First-principles data

WC gives rhombohedral Sc2BiAlO6 (space group R3) (+2% uniaxial strain along [0001]) an E_strained − E_unstrained of 2.382 meV/atom and a uniaxial stress (tension positive) of 3.193 GPa.
GGA-PBEsol predicts that calcite-type ScBO3 (space group R-3c) (on the lattice of InBO3) (remark: without LO-TO splitting) has a top zone-centre optical mode of 1172 1/cm.
GGA-PBEsol gives cubic NbZn3 (space group Pm-3m) (on the lattice of VZn3) an average nearest-neighbor distance of 2.663 Å and an average of the 12 shortest interatomic distances from the Nb site of 2.663 Å.
r²SCAN predicts that monoclinic YW2VO8 (space group P2/c) has a net magnetic moment μ of 0.33 μB/atom.
PET-OMAD-S (machine-learned potential) gives rhombohedral Si2VMo2N5 (space group R3m) (-0.75% uniaxial strain along [0001]) an E_strained − E_unstrained of 0.769 meV/atom and a uniaxial stress (tension positive) of -3.613 GPa.
PBE+D3(BJ) gives 1T-TiTe2 (space group P-3m1) a resistivity–mean free path product in the basal plane of 15.94 10⁻¹⁶ Ω m².
LDA (VWN) predicts that 4H-Ge (+3% biaxial strain in the (0001) plane) has a calculated Eg of 0.00 eV.
GGA-PBEsol gives orthorhombic FeNiB (space group Ima2) (at 8 GPa) a net magnetic moment μ of 0.66 μB/atom.
CHGNet 0.3.0 (machine-learned potential) predicts that cubic Ba2FeWO6 (space group Fm-3m) (-1% biaxial strain in the (001) plane) has an E_strained − E_unstrained of 0.539 meV/atom and an average in-plane stress (tensile positive) of -0.928 GPa.
GGA-PBE predicts that a 2D form of SnSe2 has an average in-plane Young's modulus Y2D of 56.31 N/m.
WC predicts that cubic CdTe (-0.5% uniaxial strain along [111]) has an E_strained − E_unstrained of 0.149 meV/atom and a uniaxial stress (tension positive) of -0.244 GPa.
LDA predicts that half-Heusler LiZnAs (space group F-43m) has a mean atomic volume of 16.3 Å^3/atom.